DFT results

Compound & Symmetry & Case & Theory & Result \\
\hline
ordered AsSbSe$_{0.5}$Te$_{2.5}$ & Cm & - & DFT (PBE) & lattice constant a 7.218 Å; lattice constant b 4.165 Å; lattice constant c 20.55 Å \\
C3 Ge1 Sn4 & R3m & - & DFT (PBE) & lattice constant a 3.748 Å; lattice constant c 38.09 Å; density 6.273 g/cm³; mean distance to the nearest neighbour 2.264 Å; shortest distance between two atoms 2.208 Å \\
ordered Mg$_{0.5}$Zn$_{0.5}$Cl$_2$ & - & 2D sheet & DFT (PBE) & lattice constant a 3.627 Å; lattice constant b 6.276 Å; height between the outermost atoms 2.760 Å \\
ordered Si$_{0.5}$Ge$_{0.5}$ & Imm2 & - & DFT (PBEsol) & lattice constant a 3.919 Å; lattice constant b 12.92 Å; lattice constant c 6.765 Å; density 3.905 g/cm³; mean distance to the nearest neighbour 2.376 Å; shortest distance between two atoms other than H 2.351 Å \\
CdP2SnS6 & R-3 & - & rev-vdW-DF2 & lattice constant a 6.427 Å; lattice constant c 38.70 Å; density 3.494 g/cm³; mean distance to the nearest neighbour 2.199 Å; mean spacing of the layers 6.450 Å \\
Sn3Si4 & R3m & Al substituting for Sn (site 4 of 6), 16.7% Al & DFT (PBE) & lattice constant a 4.147 Å; lattice constant c 73.15 Å; mean distance from the doped site to its 4 nearest neighbours 2.488 Å; change in volume per atom -3.109 % \\
ordered GaP$_{0.125}$As$_{0.875}$ & Pm & Sn substituting for Ga (SnGa) (site 5 of 8), 12.5% Sn-doped & DFT (PBE) & lattice constant a 7.137 Å; lattice constant b 4.113 Å; lattice constant c 13.61 Å; mean distance from the doped site to its 4 nearest neighbours 2.655 Å; change in volume per atom 5.233 % \\
Fe1 Mn1 V2 & P4/mmm & - & DFT (PBEsol) & lattice constant a 2.839 Å; lattice constant c 5.649 Å; density 7.758 g/cm³; mean distance to the nearest neighbour 2.450 Å; shortest distance between two atoms 2.446 Å \\
ordered W$_{0.75}$Mo$_{0.25}$ & Cmmm & Zr substituting for W (ZrW) (site 4 of 4), 8.33% Zr-doped & DFT (PBEsol) & lattice constant a 3.162 Å; lattice constant b 4.488 Å; lattice constant c 17.90 Å; mean distance from the doped site to its 8 nearest neighbours 2.784 Å; change in volume per atom 1.576 % \\
ordered Mg$_{0.375}$Zn$_{0.625}$O & P3m1 & La substituting for Mg (LaMg) (site 1 of 3), substitution level 1/9 & DFT (PBEsol) & lattice constant a 3.312 Å; lattice constant c 20.57 Å; mean distance from the doped site to its 4 nearest neighbours 2.283 Å; change in volume per atom 2.992 % \\
ordered Ti$_3$Ga$_{0.5}$Al$_{0.5}$C & P4/mmm & Mg substituting for Ti (MgTi) (site 3 of 3), 8.33% Mg-doped & DFT (PBEsol) & lattice constant a 4.138 Å; lattice constant c 8.297 Å; mean distance from the doped site to its 2 nearest neighbours 2.069 Å; change in volume per atom 0.704 % \\
ordered SrCaSi$_{0.5}$Ge$_{0.5}$ & Pmn2$_1$ & La substituting for Ca (LaCa) (next to 1 Ge and 3 Si), substitution level 1/8 & DFT (PBEsol) & lattice constant a 4.918 Å; lattice constant b 7.978 Å; lattice constant c 9.084 Å; mean distance from the doped site to its 4 nearest neighbours 3.034 Å; change in volume per atom 0.421 % \\